When Co1 Ni1 Si4 (P4/mmm) is calculated with PBEsol, the E_f is -0.54 eV/atom.
When ordered TaAs₀.₅P₀.₅ (P-6m2) is calculated with MACE-MPA-0 (machine-learned potential), the E_f is -0.68 eV/atom.
We ran PBEsol on La1 Pt5 (P6/mmm) and found that its E_f is -0.73 eV/atom.
When α-quartz SiO2 (P3221) is calculated with PBE, the E_f is -2.78 eV/atom. In the lab, SiO2 (P3221) shows a formation enthalpy of -910.94 kJ/mol (alpha quartz).
When ordered Sn₀.₂₅Si₀.₇₅O₂ (Immm) is calculated with PBE, the E_f is -2.22 eV/atom.
When Y3ScHg4 (Im-3m) is calculated with PET-OMat-S (machine-learned potential), the E_f is -0.49 eV/atom.
We ran PBE on ZrTi3Si4 (Pmm2) (remark: doubtful: it includes the strain energy of another functional's geometry) and found that its E_f is -0.51 eV/atom.
We ran PET-OMat-S (machine-learned potential) on Ba4 Br4 Ge1 (P-43m) and found that its E_f is -1.58 eV/atom.
When MoSi2-type Hf2Cu (I4/mmm) is calculated with PBEsol, the E_f is -0.16 eV/atom.
We ran PET-OMAD-S+D3(BJ) (machine-learned potential) on Ga4SbAs2P (P-42m) and found that its E_f is -0.21 eV/atom.
When SnCd2Se2Te (Immm) is calculated with PBEsol, the E_f is -0.38 eV/atom.
We ran r2SCAN on Nb1 P3 Ta1 W1 (P3m1) (remark: doubtful: it includes the strain energy of another functional's geometry) and found that its E_f is -0.81 eV/atom.